Task: estimate the HSE06 on r²SCAN+rVV10 geometries result for the perovskite polymorph of CaTiO3 ((001) film clamped to the lattice of SrMoO3, space group Pmn21) (remark: not checked against measurements).
Answer: computed band gap E_g 4.48 eV

Task: estimate the r²SCAN+rVV10 result for HfCl4 adsorbed on amorphous HfO2 with 6.7 OH per nm² (1.19 nm² cell) (remark: not checked against measurements; one patch of a glass that a learned potential made).
Answer: molecular adsorption energy, E(surface + molecule) − E(surface) − E(molecule) -2.85 eV

Q: What does RPBE ΔSCF on r²SCAN+rVV10 geometries give for a C atom (bonded to 3 H and Si; one of 3 alike) of intact adsorbed SiMe3(NMe2) on bare CoSi2(111), ending in a Si-Co-Si trilayer (coverage 0.91 per nm²) (remark: not checked against measurements; the hole is probably overscreened in this small cell)?
A: The C 1s core-electron binding energy shift (ΔCEBE) from C with 3 H and one Si as bonded neighbours in an isolated DMATMS molecule, adsorbate-free work function added is -0.20 eV.

Q: What does LAK on r²SCAN geometries give for an In atom (bonded to 5 O at 2.10 to 2.15 Å) in a-In-Ga-O (cation ratio In:Ga = 1:1) (quenched, defect-free, sample ID 2) (remark: such values missed their lab check, which had only other elements; a learned potential made the glass)?
A: The C_Q(¹¹⁵In) is -154 MHz.

Q: What does PBEsol on r²SCAN geometries give for the Ru vacancy at the I2 stacking fault on (0001) in Ru (space group P63/mmc) (remark: not checked against measurements; the reference site may not be converged)?
A: The segregation energy at the site closest to the fault plane (negative = bound) is -0.228 eV.

Task: estimate the r²SCAN ΔSCF on r²SCAN+rVV10 geometries result for a Cl atom (bonded to 3 Mo of the surface) of the adsorbed product of the step TaCl5 → TaCl4* + Cl* on bare Mo(110) (coverage 0.89 per nm²) (remark: its lab check passed, but had no case like this; the product may have lower forms).
Answer: Cl 2p3/2 binding energy (referenced to the Fermi level, calibrated to one measured line) 199.31 eV

Q: What does HSE06 at r²SCAN's lattice give for B on Si's site next to Te on Si's site in diamond cubic Si (space group Fd-3m) (charge 0, Cs but nearly C3v symmetry, local vibrational mode: the 2nd highest of 2)?
A: The vibrational wavenumber in the harmonic approximation using a cell with 64 sites and a single k point is 631 cm^-1.

Task: estimate the one-shot HSE06 on r²SCAN+rVV10 orbitals and geometries result for a free-standing (100) film of 6 cation layers cut from θ (C2/m) Al2O3 (indexed on a 11.8 × 2.9 × 5.6 Å cell, bare) (remark: not checked against measurements).
Answer: E_surf (mean of both faces) 0.68 J/m^2, energy relative to the bulk α (corundum, R-3c) phase 159.6 meV per cation and energy of the crystal that it was cut from relative to the bulk α (corundum, R-3c) phase 45.1 meV per cation

Task: estimate the PBEsol ΔSCF on r²SCAN+rVV10 geometries result for a C atom (in C7H20HfN3; bonded to 2 H, N and C; one of 2 alike) of the adsorbed product of the step O-Hf(NEtMe)3* + MeNH2 → O-Hf(NHMe)(NEtMe)2* + HNEtMe (earlier: Hf(NEtMe)4 binds at O-H and loses NEtMe as HNEtMe) on α-cristobalite SiO2(101) with 4.9 single silanols per nm² (coverage 0.61 per nm²) (remark: not checked against measurements; the product may have lower forms).
Answer: XPS chemical shift of C 1s vs. C bonded to 2 H, N and C in Hf(NEtMe)4(g) -0.20 eV

Q: What does HSE06 on r²SCAN+rVV10 geometries give for ZrO2:Ge (Pca2₁, Ge on 6.25% of cation sites) ((111) film, 0% biaxial strain, one Zr30Ge2O64 SQS, lowest-barrier unconstrained switching path found, 32 f.u.) (remark: not checked against measurements; the path passes a structure below both polar states)?
A: The transition-state energy for polarization switching, relative to the initial polar state is 5.9 meV per formula unit.

Task: estimate the ωB97X-D3(BJ) result for the reactant complex of the gas-phase protolysis Ir(EtCp)(cod) + HCOOH → Ir(HCOO)(cod) + EtCpH (singlet; EtCpH: 1-ethylcyclopentadiene, cod: 1,5-cyclooctadiene).
Answer: relative entropy at 298 K and 1 bar (vs. separated reactants) -163.7 J/(mol K) and sum of Hirshfeld atomic charges Σq over the fragment from reactant 1 0.05 e

Q: What does LAK ΔSCF on r²SCAN geometries give for an O atom (bonded to 3 Hf at 2.06 to 2.15 Å; 3.6 Å from the defect's centre; 4.5 Å into the amorphous HfO2 from the electrode's outer plane) at Ti on Hf's site (2.1 Å into the amorphous HfO2 from the electrode's outer plane) in a stack of a-HfO2/a-SiO2 between TiN(001) electrodes with 1.7 extra O atoms per nm² (remark: atoms' shifts narrowly missed their lab check; one small model of the interface; includes a wider rearrangement of the stack; the oxide's binding energies are probably too high)?
A: The O 1s binding energy relative to the Fermi level, calibrated to one measured line is 531.22 eV.

Q: What does HSE06 on r²SCAN geometries give for an O atom (bonded to 1 In and 2 Ga; 3.86 Å from the defect) at interstitial H (charge +1; as a hydroxyl; nearest metals Ga at 2.3 Å, Ga at 2.3 Å, Zn at 2.5 Å, In at 2.9 Å and In at 3.0 Å) in reduced-density amorphous InGaZnO4 (ρ = 5.53 g cm⁻³) (remark: such values missed their lab check; a learned potential made the glass; includes a lasting rearrangement of the glass)?
A: The electric quadrupole coupling constant C_Q of the O-17 nucleus is 5.23 MHz.

Q: What does HSE06 at r²SCAN's lattice give for the carbon–carbon complex (C_i–C_Si) in 4H-silicon carbide (polytype 4H, total charge Q = -1, local symmetry Cs)?
A: The shortest C–C bond length at the defect is 1.432 Å.

Q: What does HSE06 + Boltzmann transport with a constant mean free path give for B2 LaMg (space group Pm-3m) (r2SCAN structure) (remark: not checked against measurements)?
A: The orbital magnetoresistance with the field perpendicular to the current (three-axis average, field × mean free path = 100 T nm) is 0.40 %, the orbital magnetoresistance with the field perpendicular to the current (three-axis average, field × mean free path = 1000 T nm) is 11 %, the longitudinal Lorentz-force magnetoresistance Δρ/ρ_0 (three-axis mean, B × mean free path = 100 T nm) is 0.20 % and the longitudinal Lorentz-force magnetoresistance Δρ/ρ_0 (three-axis mean, B × mean free path = 1000 T nm) is 8.3 %.

Q: What does r2SCAN meta-GGA give for an oxygen vacancy in hexagonal lanthanum(III) oxide (O site surrounded by 6 La atoms averaging 2.73 Å away, m_tot(q = +2) = 0 μB, m_tot(q = +1) = 1 μB, q = +2 not in its ground-state configuration) (remark: the host also self-traps holes; such barriers missed their lab check, and real ones can be far lower)?
A: The height of the crossing point above the initial-state minimum in the configuration coordinate diagram, hole capture at q = +1 is 1.07 eV and the Marcus activation energy for hole capture by the defect in charge state +1 is 0.66 eV.

Q: What does r2SCAN meta-GGA give for a Si dangling bond (backed by two O and one Si) near the interface of SiO2 on Si0.75Ge0.25(110) strained to Si (1.4 Å into the amorphous SiO2 from interface 1, total charge 0, reaction: Si• + HCl → Si-Cl + H) (remark: one path at one site in one model; not checked against measurements)?
A: The ΔE_IS vs. DB⁰ + HCl(g) is 0.43 eV, the saddle-point energy relative to the neutral dangling bond and HCl at infinite separation is 1.00 eV, the final-state energy on the reaction path, measured from the unreacted neutral dangling bond and isolated HCl is 0.38 eV and the reaction energy referenced to isolated reactants, with the products fully separated is 0.40 eV.

Task: estimate the ωB97M-V//r²SCAN+rVV10 result for the reaction O-Ti(OiPr)3* + H2O → O-Ti(OH)(OiPr)2* + iPrOH (co-reactant's ligand exchange; following O-H* + Ti(OiPr)4 → O-Ti(OiPr)3* + iPrOH; the grafted Ti is bonded to one O and one OH of the surface) on hydroxylated anatase TiO2(001) with 4.7×10¹⁴ cm⁻² terminal OH groups (1.28 nm² slab cell) (remark: r2SCAN+rVV10 missed its lab check on barriers; a higher saddle may lie on the way; a lower path may exist; other bonds change too; the saddle covers only a later part of the step).
Answer: E_a from the adsorbed state 0.54 eV, E_TS relative to separated reactants -0.03 eV, ΔE‡_rev (adsorbed products) 0.08 eV and energetic span of the reaction path, desorption included (largest rise from any state to a later one) 0.95 eV

Q: What does LC-ωPBE-D3(BJ)/SMD//B3LYP-D4 give for the aqueous cleavage of the Si-C bond of Si(OH)3-CH2SiH3 (a cluster model of SiC or SiCO) by water (1 further explicit water, in pure water, an alternative to the lowest path found, dissociative path) (remark: this method missed its lab check; rough, as a constrained structure stands in for a saddle)?
A: The Gibbs free energy barrier at 25 °C (largest rise from the reactants or any preceding minimum) is 213.7 kJ mol⁻¹.

Task: estimate the harmonic transition-state theory on r²SCAN+rVV10//rev-vdW-DF2 result for the reaction CH2CH2I* → CH2CHI* + H* on Ir(111) (remark: the same calculation in rev-vdW-DF2 missed its lab check on barriers).
Answer: log10(k_f/s⁻¹) at 200 °C 1.5, log10(k_f/s⁻¹) at 300 °C 3.6, log10(k_f/s⁻¹) at 400 °C 5.1 and log₁₀(k_−1/s⁻¹), reverse step, per site with θ = 1 for each reacting adsorbate, T = 300 °C 2.6

Task: estimate the r2SCAN meta-GGA result for V_O near the SiO2/GaN interface on the polar faces of GaN (a-SiO2/GaN(000-1) N-face, interface 2, 1.4 Å into the a-SiO2, site bonded to 2 Si) (remark: one site in one model; one charge is only metastable; includes a wider rearrangement of the stack; not converged with the cell's size; the same calculation in HSE06 missed its lab check).
Answer: thermodynamic charge-state transition energy (+2/+1) from the valence band top of GaN 3.08 eV

Task: estimate the r2SCAN meta-GGA result for an O atom (bonded to 2 In and 2 Zn; 3.22 Å from the defect) at an O vacancy (charge 0; the missing O was bonded to 1 In and 3 Zn; nearest metals Zn at 1.5 Å, Zn at 1.7 Å, Zn at 1.7 Å, Zn at 2.7 Å and In at 3.0 Å) in a-In-Zn-O (cation ratio In:Zn = 1:1) (remark: such values missed their lab check; a learned potential made the glass; it may ionize in a larger cell; includes a lasting rearrangement of the glass).
Answer: electric quadrupole coupling constant C_Q of the O-17 nucleus 2.30 MHz and asymmetry parameter of the nuclear quadrupole interaction 0.39

Task: estimate the rev-vdW-DF2 result for the AlBrCl3* → AlBrCl2* + Cl* step on the Al-terminated γ-TiAl(110) slab (remark: this method missed its lab check; DFT didn't follow the whole path).
Answer: forward barrier E_a,fwd, referenced to the adsorbed reactant 0.99 eV

Task: estimate the PBE0-D3(BJ)//ωB97X-D3(BJ) result for the gas-phase dissociative electron attachment e⁻ + SeCl(OiPr) → SeCl + OiPr⁻ (remark: not checked against measurements).
Answer: thermodynamic energy threshold E_thr at 0 K 0.67 eV